Calculated properties

Ge2Bi2S2Te3 (space group No. 160), (0001)-plane biaxial strain: +1.6%, cell clamped out of plane / DFT (LDA) / calculated Eg^dir 0.548 eV
InTlB2O6 (space group No. 148), -3% biaxial strain parallel to (11-20) / BLYP / calculated Eg^dir 2.419 eV
CuLaSeSO8 (space group No. 156) / GW (G0W0 from r2SCAN) / calculated Eg^dir 2.387 eV
GaAlS3 (space group No. 160) / HSE06+D3 / calculated Eg^dir 2.113 eV